{"compound": "Ba1 O8 V3", "space_group": "P2_1/m", "method": "r2SCAN+U", "isochoric specific heat capacity (298 K) [J/(g K)]": 0.530}